| compound | symmetry | method | result |
|---|---|---|---|
| cubic Ti4PdPt3Si4 | P-43m | PET-MAD-S 1.6 (machine-learned potential) | shear modulus (VRH average) 71.66 GPa; VRH Young's modulus 189.2 GPa; C11 245.3 GPa; C12 140.2 GPa; C44 88.24 GPa; ν_VRH 0.320 |
| hexagonal Ni2SeS | P-6m2 | MACE-MPA-0 (machine-learned potential) | shear modulus (VRH average) 11.80 GPa; VRH Young's modulus 34.27 GPa; C11 142.7 GPa; C12 105.6 GPa; C13 97.27 GPa; C33 193.7 GPa |
| orthorhombic Ru2IrNi | Pmm2 | PET-OMat-S (machine-learned potential) | shear modulus (VRH average) 128.9 GPa; VRH Young's modulus 336.0 GPa; ν_VRH 0.303; longitudinal sound velocity vl (polycrystalline) 5.693 km/s; shear sound speed (polycrystalline) 3.025 km/s; elastic Debye temperature θD 424.2 K |
| tetragonal Mg2FeRhNi4C2 | I4/mmm | PET-OMat-S (machine-learned potential) | shear modulus (VRH average) 81.82 GPa; VRH Young's modulus 212.7 GPa; C11 259.0 GPa; C12 157.0 GPa; C13 96.79 GPa; C33 379.9 GPa |
| hexagonal Zn3SeTe2 | P63mc | Stillinger-Weber (force field) | shear modulus (VRH average) 28.31 GPa; VRH Young's modulus 74.78 GPa; C11 113.5 GPa; C12 55.28 GPa; C13 45.34 GPa; C33 107.5 GPa |
| hexagonal TaW2CN2 | P-6m2 | PET-OMAD-S (machine-learned potential) | shear modulus (VRH average) 207.2 GPa; VRH Young's modulus 521.7 GPa; C11 602.1 GPa; C12 211.6 GPa; C13 222.4 GPa; C33 743.1 GPa |
| Ga2AlInO6 | R3 | DFT (PBE) | shear modulus (VRH average) 85.82 GPa; VRH Young's modulus 223.0 GPa; C11 341.6 GPa; C12 153.9 GPa; C13 101.4 GPa |
| rhombohedral BaSnTe2 | R-3m | DFT (PBEsol) | shear modulus (VRH average) 20.22 GPa; VRH Young's modulus 51.46 GPa; C11 61.15 GPa; C12 17.16 GPa; C13 31.68 GPa |